1. pristine W(110), ordered monolayer of the phosphonic acid C12H11O3P (R-PO(OH)2 → RPO3H* + ½ H2, R = biphenyl-4-yl), 4.72 molecules per square nanometre, with 2 in the computational cell: optB88-vdW on rev-vdW-DF2 geometries (remark: this kind of calculation missed its lab check; such changes were mostly too negative; noisy by about 0.05 eV) ΔΦ -2.57 eV
2. CdTe (cadmium(II) telluride) (F-43m, No. 216), slip by 1/6[11-2] on the (111) plane, slip between the narrowly spaced planes (glide set), 10×10²⁰ conduction electrons per cubic centimetre: LDA on r2SCAN geometries (remark: not checked against measurements) unstable stacking fault energy γ_usf with relaxation only normal to the slip plane 590 mJ/m², γ-surface energy at the full slip vector, atoms relaxed only perpendicular to the slip plane 25.9 mJ/m²
3. diamond cubic elemental silicon (Fd-3m, No. 227), vacancy, M_tot = 1 μ_B at q = -1, M_tot = 0 μ_B at q = -2: DFT-r2SCAN (remark: the spin is unsure; a lower electronic state was found; one vibration describes it poorly; such values missed their lab check) Huang–Rhys factor S for relaxation in charge state -1 from the geometry of charge state -2 8.8, effective vibrational energy ħΩ of the charge -1 state along the -1/-2 configuration coordinate 14 meV, Huang–Rhys factor S for relaxation in charge state -2 from the geometry of charge state -1 20, effective vibrational energy ħΩ of the charge -2 state along the -1/-2 configuration coordinate 18 meV
4. Cl adatom on the Al-terminated (110) surface of Al3Ti: RPBE//rev-vdW-DF2 (remark: the same calculation in rev-vdW-DF2 missed its lab check on binding energies) harmonic Gibbs free energy of adsorption at 10 Pa and 200 °C -2.36 eV, harmonic Gibbs free energy of adsorption at 10 Pa and 300 °C -2.16 eV, harmonic Gibbs free energy of adsorption at 10 Pa and 400 °C -1.96 eV
5. 4H-SiC (P63mc), interstitial Ta, net spin 1 μB at charge +2 and 0 μB at charge +1: DD-r2SCAN (remark: such values missed their lab check) photon energy of vertical emission on electron capture at charge +2, if radiative 1.36 eV, vertical absorption energy for exciting an electron from the defect at charge +1 to the conduction band 2.03 eV, vertical emission energy for radiative hole capture at charge state +1 1.47 eV, vertical optical transition energy for hole ionization at q = +2 2.14 eV
6. CO on O/Mo(110) at an O precoverage of 11.4 atoms/nm², 1.75 nm² of surface per periodic cell: RPBE//rev-vdW-DF2 (remark: the same calculation in rev-vdW-DF2 missed its lab check on clean surfaces; the layer rearranges into a higher form than its reference, and a lower one may exist; the layer has a lower arrangement that the search missed; the clean surface's cell may differ in width) adsorption energy relative to that on the clean surface (positive = destabilized) 0.96 eV
7. gaseous IrBr⁻, quartet, anion of: iridium monobromide: ωB97X-D3(BJ) (remark: a ground state's spin is unsure) Hirshfeld charge q(Ir) -0.53 e, Hirshfeld charge q(Br) -0.47 e, Hirshfeld spin density on Ir 2.80, Hirshfeld spin density on Br 0.20
8. monoclinic HfO2 (P21/c), Zr on Hf's site next to interstitial H, charge -1, atom: Zr with 1 H at 1.98 Å and 7 O at 2.07 to 2.35 Å, part of the defect: HSE06 ΔSCF on r2SCAN geometries (remark: such values missed their lab check, which had only other elements) Zr 3d core-level shift with respect to Zr_Hf in the 0 charge state -0.68 eV
9. substitutional N at the O site in amorphous InGaZnO4 quenched at 270 K/ps, O site, defect-free cell: d(O–Ga) = 1.90 Å, d(O–Zn) = 1.98, 2.05 Å, d(O–In) = 2.19 Å: DFT-HSE06 (remark: a learned potential made the glass; not checked against measurements, and a related check on crystals missed; one site in one model) (+1/-1) defect level above the top of the valence band 1.81 eV
10. Al(C2H5)Cl2 adsorbate on the aluminum-terminated (001) face of θ-CuAl2: optB88-vdW//rev-vdW-DF2 (remark: the same calculation in rev-vdW-DF2 missed its lab check on binding energies) harmonic Gibbs free energy of adsorption at 10 Pa and 200 °C -0.43 eV, harmonic Gibbs free energy of adsorption at 10 Pa and 300 °C -0.16 eV, harmonic Gibbs free energy of adsorption at 10 Pa and 400 °C 0.11 eV
11. the gas-phase reaction SeH(NiPr2) → SeH + NiPr2: a collision-limit estimate on PBE0-D3(BJ) (remark: not checked against measurements) upper-limit estimate of log10(k_∞ / s⁻¹) at T = 200 °C -2.2, upper-limit estimate of log10(k_∞ / s⁻¹) at T = 300 °C 1.3, upper-limit estimate of log10(k_∞ / s⁻¹) at T = 400 °C 3.8
12. methylated amorphous SiO2 with 2.8 × 10¹⁴ Si-CH3/cm² and 1.4 × 10¹⁴ OH/cm² (SiOCH model), inhibitor layer of hexamethyldisilazane (bound by SiMe3(NHSiMe3) + H* → SiC3H9* + SiC3H11N), cell footprint 1.45 nm²: optB88-vdW//r2SCAN+rVV10 (remark: r2SCAN+rVV10 missed its lab check on layers' densities and losses; another form might fill its gaps; one patch of a glass that a learned potential made; the slab may have a lower form) stepwise reaction energy per added molecule for a coverage increase from 0 to 0.7 molecules/nm² -0.92 eV, stepwise reaction energy per added molecule for a coverage increase from 0.7 to 1.4 molecules/nm² 0.33 eV